Simulation summary

| compound | method | remark | ΔE of reaction with adsorbates at infinite separation [eV] |
|---|---|---|---|
| SiH3OC(CH3)(CHC(CH3)(O))* → SiH2OC(CH3)(CHC(CH3)(O))* + H* on the Si-terminated PtSi(011) surface (b < a < c) | RPBE//rev-vdW-DF2 | not checked against measurements; a lower, chelated state may have been missed | -0.75 |